[r²SCAN] In3GaAs3Sb (Pm): average As-site bond length (4 nearest neighbors) = 2.625 Å